Simulation summary

Q: What does r2SCAN+rVV10 give for AgBiF4 in #141?
A: The volume is 14.9 A^3/atom.